half-Heusler MgPtSb in F-43m by r2SCAN => enthalpy of formation -0.79 eV/atom
ScZr7 in P-6m2 by r2SCAN => enthalpy of formation 0.00 eV/atom
V5Cr in Cmmm by r2SCAN => enthalpy of formation 0.01 eV/atom
Na2Y2O(BO3)2 in P21/c by r2SCAN => enthalpy of formation -3.03 eV/atom